Computed values

| formula | functional | remark | result | lab value |
|---|---|---|---|---|
| VN/diamond(110) | r2SCAN with HSE06 band edges | this method failed its lab check | Schottky barrier to the conduction band 4.28 eV; Schottky barrier to the valence band 1.02 eV | - |
| Zr₅Si₃/Si(001), with interfacial Au | r2SCAN with HSE06 band edges | this method failed its lab check | Schottky barrier to the conduction band 0.40 eV; Schottky barrier to the valence band 0.72 eV | - |
| LaRh₂/GaAs(110) | r2SCAN with HSE06 band edges | this method failed its lab check | Schottky barrier to the conduction band 0.60 eV; Schottky barrier to the valence band 0.63 eV | - |
| Fd-3m YNi2(111) on Ibam SiSe2(010) | r2SCAN+rVV10 with HSE06 band edges | this method failed a lab check: a barrier's change between two metals on one substrate | Schottky barrier to the conduction band 0.57 eV; Schottky barrier to the valence band 2.09 eV | - |
| Im-3m Ra(100) on P-1 HfZrO4(001) [baddeleyite (001)] | r2SCAN+rVV10 with HSE06 band edges | this method failed a lab check: a barrier's change between two metals on one substrate | Schottky barrier to the conduction band 0.58 eV; Schottky barrier to the valence band 4.78 eV | - |
| Ti/CdS(0001) | r2SCAN with HSE06 band edges | this method failed a lab check: a barrier's change between two contacts on one III–V crystal; this method failed a lab check: a barrier's change between two nitrides or other such compounds on Si or Ge | Schottky barrier to the conduction band -0.37 eV; Schottky barrier to the valence band 2.54 eV | Ti on CdS: Schottky barrier for electrons 0.84 eV (300 K, n-type; average where reported values spread) |
| ScIr2 on 4H-SiC(0001) | r2SCAN with HSE06 band edges | this method failed its lab check | Schottky barrier to the conduction band 1.46 eV; Schottky barrier to the valence band 1.68 eV | - |
| Ru(0001) on PbWO4(001) (scheelite structure) | r2SCAN+rVV10 with HSE06 band edges | - | Schottky barrier to the conduction band 1.81 eV | - |